First-principles data

amorphous phase of InGaZnO4 (270 K/ps quench), O atom (bonded to 2 In and 1 Ga; 3.10 Å from the defect) at an O vacancy (charge +2; the missing O was bonded to 1 In, 1 Ga and 2 Zn; nearest metals Zn at 1.6 Å, In at 2.3 Å, Zn at 2.3 Å, Ga at 2.7 Å and In at 3.4 Å)
functional: DFT-r2SCAN
remark: such values missed their lab check; a learned potential made the glass
C_Q(¹⁷O): 4.54 MHz
EFG tensor asymmetry: 0.70